First-principles data

| Formula | Case | Theory | Remark | Result |
|---|---|---|---|---|
| amorphous multicomponent oxide with In, Ga and Zn cations in a mole ratio of 4:2:3 | Zn atom (neighbours O at 1.90, 1.98 and 2.03 Å; H at 1.82 Å; nearest metal Zn at 3.02 Å; 1.82 Å from the defect) at an O vacancy holding one H (charge +1; as H on metal; the missing O was bonded to 2 In and 2 Zn; nearest metals Zn at 1.8 Å, Zn at 1.9 Å, In at 2.0 Å, In at 2.6 Å and In at 3.7 Å) | HSE06 on r2SCAN geometries | such values missed their lab check; a learned potential made the glass | ⁶⁷Zn quadrupolar coupling constant C_Q 24.4 MHz; asymmetry parameter η of the electric field gradient tensor 0.55 |
| a-InGaZnO4 (low density, 5.53 g/cc) | Zn atom (bonded to 4 O; 3.97 Å from the defect) at an O vacancy (charge 0; the missing O was bonded to 1 Ga and 2 Zn; nearest metals Zn at 1.7 Å, Ga at 1.9 Å, Zn at 2.5 Å, Zn at 3.3 Å and Ga at 3.8 Å) | LAK on r2SCAN geometries | such values missed their lab check; a learned potential made the glass; it may ionize in a larger cell | ⁶⁷Zn quadrupolar coupling constant C_Q -21.1 MHz |